Calculated properties

| formula | space group | measured | theory | result |
|---|---|---|---|---|
| WS3 | P6/mmm | - | PBE+D3(BJ) | density ρ 4.243 g cm⁻³; mean nearest-neighbour distance 2.330 Å; lattice constant a 9.040 Å; cell length c 4.646 Å; shortest W–X distance (X any atom) 2.323 Å |
| Ag2AuI3 | P-3m1 | - | PBEsol | density ρ 8.310 g cm⁻³; mean nearest-neighbour distance 2.974 Å; lattice constant a 4.214 Å; cell length c 10.31 Å; average of the 6 shortest interatomic distances from the I site 2.978 Å |
| Sr₂TiHfO₆ | P4/mmm | - | PBE | density ρ 6.230 g cm⁻³; mean nearest-neighbour distance 2.153 Å; lattice constant a 4.059 Å; cell length c 8.049 Å; average of the 6 shortest interatomic distances from the Hf site 2.050 Å |
| LaNbO₄ | P4̄m2 | LaNbO4 (monoclinic, C2/c): density 5.906 g/cm³ (powder, X-ray density, XRD unit cell) | PBEsol | density ρ 6.635 g cm⁻³; mean nearest-neighbour distance 2.150 Å; lattice constant a 3.605 Å; cell length c 5.695 Å; average of the 4 shortest interatomic distances from the La site 2.277 Å |